Computed values

OH-terminated amorphous HfO2 (6.7 OH nm⁻²), reaction O-H* + Hf(NMe2)4 → O-Hf(NMe2)3* + HNMe2 (Hf(NMe2)4 = tetrakis(dimethylamido)hafnium) at a full inhibitor layer of imidazole (bound by imidazole + OH* → C3H3N2* + H2O; 3.3 per nm²), 10 Pa gas pressure, 1.19 nm² cell by transition-state theory on optB88-vdW//r2SCAN+rVV10 (remark: not checked against measurements; one patch of a glass that a learned potential made; with estimated vibrations) → log10 of the net turnover frequency in s⁻¹ at 150 °C, neglecting competing reactions 4.1, log10 of the net turnover frequency in s⁻¹ at 250 °C, neglecting competing reactions 4.1, log10 of the net turnover frequency in s⁻¹ at 350 °C, neglecting competing reactions 4.0